{"formula": "the second transition state in the aqueous cleavage of the Ge-Cl bond of Ge(OH)3-Cl by acid hydrolysis with H3O⁺", "case": "3 further explicit waters, etchant at 1 mol/L, associative path; at this point: 2 H transfers", "xc": "ωB97M-V/SMD//B3LYP-D4", "Ge-Cl Wiberg bond order (bond to the leaving group)": 0.55, "intrinsic atomic orbital charge on the central Ge [e]": 1.64, "intrinsic atomic orbital charge on the leaving Cl [e]": -0.55}
{"formula": "first transition state in the aqueous cleavage of the Ge-Cl bond of Ge(OH)3-Cl by F⁻", "case": "3 further explicit waters, etchant at 1 mol/L, associative path; at this point: Ge-F forms", "xc": "ωB97M-V/SMD//B3LYP-D4", "Ge-Cl Wiberg bond order (bond to the leaving group)": 0.76, "intrinsic atomic orbital charge on the central Ge [e]": 1.60, "intrinsic atomic orbital charge on the leaving Cl [e]": -0.42, "Ge-F Wiberg bond order (forming bond)": 0.14}
{"formula": "intermediate in the aqueous cleavage of the Ge-Cl bond of Ge(OH)3-Cl by HF2⁻", "case": "3 further explicit waters, etchant at 1 mol/L, associative path; at this point: adduct", "xc": "ωB97M-V/SMD//B3LYP-D4", "Ge-Cl Wiberg bond order (bond to the leaving group)": 0.55, "intrinsic atomic orbital charge on the central Ge [e]": 1.66, "intrinsic atomic orbital charge on the leaving Cl [e]": -0.55, "Ge-F Wiberg bond order (new bond)": 0.49}
{"formula": "first intermediate in the aqueous cleavage of the Ge-Cl bond of Ge(OH)3-Cl by acid hydrolysis with H3O⁺", "case": "3 further explicit waters, etchant at 1 mol/L, associative path; at this point: adduct", "xc": "ωB97M-V/SMD//B3LYP-D4", "Ge-Cl Wiberg bond order (bond to the leaving group)": 0.70, "intrinsic atomic orbital charge on the central Ge [e]": 1.61, "intrinsic atomic orbital charge on the leaving Cl [e]": -0.45}